Simulation summary

At the PBEsol on HSE06 geometries level, the point defect V(As) in cubic GaAs (charge 0, spin 1/2, about Cs symmetry, nucleus: As with 4 Ga at 2.44 to 2.48 Å, 2.48 Å from the atom with the most spin, mean of 2 alike) (remark: this charge is never the stable one; the sign means little, as η is near 1) shows a quadrupole coupling eQVzz/h of ⁷⁵As of 24.2 MHz.
At the PBEsol on HSE06 geometries level, an As(Si)-F(i) pair in low quartz (SiO2) (charge +1, spin 1/2, about C1 symmetry, nucleus: As with 4 O at 1.68 to 1.69 Å, part of the defect, 2.35 Å from the atom with the most spin) shows a quadrupole coupling eQVzz/h of ⁷⁵As of 30.3 MHz and a net spin on the atom (in its Voronoi cell) of -0.003 electrons.
At the DD-PBE0 on HSE06 geometries level, an As(Si)-V(Si) pair in 4H-SiC (4H polytype, charge -1, spin 1, on the quasi-cubic site of Si and the quasi-cubic site of Si, about C1 symmetry, nucleus: As with 4 C at 1.82 to 1.95 Å, part of the defect, 4.88 Å from the atom with the most spin) shows a quadrupole coupling eQVzz/h of ⁷⁵As of -80.8 MHz and a net spin on the atom (in its Voronoi cell) of 0.002 electrons.